First-principles data

1. Cs2 Hg1 Se2 in Pbam: DFT (LDA) energy of formation -0.88 eV/atom